[rev-vdW-DF2//r2SCAN+rVV10] otherwise H-covered Ge(001)-2×1, reaction NH3(g) → NH2* + H* (dissociative adsorption; NH2 goes to the Ge atom and H to the Sn atom) at the two atoms of one dimer (bare Ge and bare Sn), 2.56 nm² cell (remark: r2SCAN+rVV10 missed its lab check on barriers): E_a (relative to the adsorbed state) = 1.62 eV, E_TS − E(separated reactants) = 0.64 eV, reverse barrier = 1.01 eV
[LAK on r2SCAN geometries] In-site-doped InSb (F-43m) with 4.5×10²⁰ Al atoms per cm³ (3.12% of that sublattice), periodically repeated neutral impurity, at the pure host's r2SCAN+rVV10 lattice constants, SOC not included (remark: not checked against measurements): number of itinerant carriers in the host bands per dopant = 0.00
[PBEsol ΔSCF on r2SCAN+rVV10 geometries] hydroxylated monoclinic ZrO2 (-111) facet with 4.5 μ-OH groups per nm², C atom (bonded to 3 H and N; one of 2 alike) of intact adsorbed HNMe2, surface coverage 0.75 nm⁻² (remark: its lab check passed, but had no case like this): BE(C 1s) relative to E_vac of the surface prior to adsorption (single-line experimental calibration) = 290.57 eV
[r2SCAN+rVV10] SiO2(101) (α-cristobalite, 4.9 single silanols/nm²), band of the O-H stretch of weakly hydrogen-bonded OH bonded to Si (the lower in wavenumber of 2 such; one mode per cell) at the reacting site before the step O-HfBr3* + NH3 → O-HfBr2(NH2)* + HBr (earlier: HfBr4 binds at O-H and loses Br as HBr), 1.6 nm² surface cell (remark: not checked against measurements): surface-normal component of the infrared intensity per cell = 120 km/mol
[rev-vdW-DF2] bare Ir(111), band of the antisymmetric C-H stretch of CH3 bonded to N (2 modes per cell) at the reacting site after the step SiMe3* → SiMe2* + Me* (earlier: SiMe3(NMe2) dissociates at its bond to NMe2), 1.0 nm² cell (remark: not checked against measurements; the product may have lower forms): surface-normal component of the infrared intensity per cell = 1.0 km/mol
[rev-vdW-DF2] NH3 on CO-precovered Rh(111) (9.9 CO/nm²), supercell area of 1.01 nm² (remark: this method missed its lab check on clean surfaces): adsorption energy, with more negative values meaning stronger binding = -1.53 eV, ΔE_ads relative to the clean surface (positive = weaker adsorption) = -0.40 eV
[HSE] ordered AlSb0.75As0.25 (P-43m), H_Sb defect, alloy with an ordered atomic arrangement: nearest-neighbour H–Al distance, charge state +2 = 1.89 Å, H displacement from the ideal lattice site, charge state +2 = 1.20 Å, nearest-neighbour H–Al distance, charge state 0 = 1.85 Å, H displacement from the ideal lattice site, charge state 0 = 1.41 Å, nearest-neighbour H–Al distance, charge state -2 = 1.75 Å, H displacement from the ideal lattice site, charge state -2 = 1.71 Å
[GGA-PBEsol] polar orthorhombic (space group No. 29) HfO2 co-substituted with Y (12.5% of cation sites) and Ge (6.25% of cation sites) plus compensating O-site vacancies (3.12% of O sites), zero external stress, one Hf26Y4Ge2O62 SQS supercell, one domain, index 1 for the long axis and 3 for the polar axis, pointing along P relative to fluorite (remark: not checked against measurements): e31 piezoelectric coefficient = -0.91 C/m2, e32 piezoelectric coefficient = -0.96 C/m2, e15 piezoelectric coefficient = 0.10 C/m2, e24 piezoelectric coefficient = 0.72 C/m2
[r²SCAN] amorphous 1:3:2 indium-gallium-zinc oxide, In atom (bonded to 5 O; 3.95 Å from the defect) at an O vacancy (charge 0; the missing O was bonded to 2 Ga and 1 Zn; nearest metals Ga at 1.5 Å, Ga at 1.5 Å, Zn at 2.0 Å, Ga at 2.9 Å and Zn at 3.5 Å) (remark: not checked against measurements; a learned potential made the glass; with the core hole its sign may differ): In 1s binding energy shift in the initial-state approximation, relative to the In mean in the pristine film = -0.01 eV, In 1s BE shift (initial state only, same atom, defective minus pristine) = 0.08 eV
[transition-state theory on r2SCAN+rVV10] one tin atom adsorbed on a 1T-phase HfS2 monolayer (remark: this method missed its lab check on barriers; may depend on the cell and k-mesh): hopping rate per path in the easiest direction at 25 °C = 480000 s⁻¹, hopping rate per path in the easiest direction at 100 °C = 1.2e+07 s⁻¹, hopping rate per path in the easiest direction at 250 °C = 4.3e+08 s⁻¹, hopping rate per path in the easiest direction at 400 °C = 3.2e+09 s⁻¹
[r2SCAN+rVV10] dimer-reconstructed Si(100)-(2×1) surface with each dimer atom capped by one Cl, etch step (*Si)2(*SiCl)SiCl + Cl(g) → (*Si)(*SiCl)SiCl2 + *Si• (Cl• breaking the Si-Si back bond; biaxially strained by +2%), 1.23 nm² supercell (remark: not checked against measurements; without the halogen atom's spin-orbit coupling): adsorption energy of the reactant in the initial state, negative when bound = -0.30 eV, product energy with respect to the separated reactants = -1.55 eV
[r2SCAN-D4/SMD//B3LYP-D4] aqueous-phase scission of the zirconium–oxygen bond in Zr(OH)3-OZr(OH)3 (a molecular model for ZrO2) by H3PO4, 4 additional explicit water molecules, 1 M etchant, pathway in which the metal first binds the incoming group (remark: this method missed its lab check; a lower path may exist; the metal has fewer neighbors than in many solids, so may react far more easily than its film; the metal may hold too few waters; ωB97M-V's barriers on metals are below measured ones; forms with a further bridge, which can be much lower, were left out): effective activation Gibbs energy at 25 °C (maximum rise above the lowest preceding minimum, reactants and off-path minima included) = 55.3 kJ/mol, base-10 logarithm of the per-bond Eyring rate in s⁻¹ at 25 °C and an etchant concentration of 1 mol L⁻¹ = 3.1